Computed values

When the Ag_{Rh} defect in RhCu₂ (P3̄m1, #164) (substitution level 1/9) is calculated with HSEsol, the N(E) within ~0.4 eV of EF is 0.390 states/eV per atom. When Zn substituting for Mo in α-MoB2 (P6/mmm) (1 in 8) is calculated with DFT (PBEsol), the N(E) within ~0.4 eV of EF is 0.425 states/eV per atom. When the Al_{B} defect (site 2 of 2) in InB₄Sb₅ (Cm, #8) (substitution level 1/12) is calculated with optB88-vdW, the N(E) within ~0.4 eV of EF is 0.084 states/eV per atom. We ran HSE06 hybrid DFT on the Cd_{Zn} defect in Mg₅AgZn₂ (I4/mcm, #140) (with 25% cadmium) and found that its N(E) within ~0.4 eV of EF is 0.287 states/eV per atom.